Calculated properties

Q: What does binary-encounter-Bethe (BEB) theory on Hartree-Fock orbitals with an ωB97M-V threshold give for gaseous ZrCl(NH2)3 (name: triamidochlorozirconium) (remark: not checked against measurements; Hartree-Fock's electronic state may differ from DFT's)?
A: The total electron impact ionisation cross-section at 70 eV is 14.9 Å², the total electron impact ionisation cross-section at 100 eV is 14.6 Å², the total electron impact ionisation cross-section at 200 eV is 11.7 Å², the total electron impact ionisation cross-section at 500 eV is 6.89 Å² and the total electron impact ionisation cross-section at 1000 eV is 4.18 Å².

Q: What does r2SCAN+rVV10 give for the band of the O-H stretch of OH bonded to two Al (the lower in wavenumber of 2 such; 2 modes per cell) at the reacting site before the step O-H* + Hf(OMe)4 → O-Hf(OMe)3* + MeOH on hydroxylated α-Al2O3(0001), with 15.3 bridging OH per nm² (1.4 nm² cell) (remark: not checked against measurements)?
A: The IR intensity per cell with the field normal to the surface is 16 km/mol.